tetragonal MnCs3Br5 (I4/mcm, No. 140); HSE06; birefringence at 193 nm from the HSE06 band structure 0.083; n(193 nm, HSE06) 2.22
ilmenite-type MnGeO3; HSE06; birefringence at 193 nm from the HSE06 band structure 0.091; n(193 nm, HSE06) 2.18
rhombohedral YCrB2O6 (R-3, No. 148); HSE06; birefringence at 193 nm from the HSE06 band structure 0.169; n(193 nm, HSE06) 2.24
monoclinic Ti3PbO7 (P21/m, No. 11); HSE06; birefringence at 193 nm from the HSE06 band structure 0.389; n(193 nm, HSE06) 2.60
Zn2SiO4-II; HSE06; birefringence at 193 nm from the HSE06 band structure 0.040; n(193 nm, HSE06) 1.90
monoclinic Al2ZnTe4 (Pc, No. 7); HSE06; birefringence at 193 nm from the HSE06 band structure 0.209; n(193 nm, HSE06) 1.93
MgPd3O7 (R-3), wavelength: 193; HSE06; birefringence at 193 nm from the HSE06 band structure 0.406
tetragonal FeLaBaO4 (I4mm, No. 107); HSE06; birefringence at 193 nm from the HSE06 band structure 0.109; n(193 nm, HSE06) 2.22